First-principles data

* H-terminated 4H-SiC(000$\bar{1}$) (one H per surface C atom), etch step (*Si)3CH + F2(g) → (*Si)2CHF + *SiF (F2 breaking the C-Si back bond), simulation cell of 0.98 nm²: r2SCAN+rVV10 (remark: on the hexagonally stacked one of this polytype's two terraces) r(C–F) (newly formed bond, product) 1.41 Å, r(Si–F) (newly formed bond, product) 1.70 Å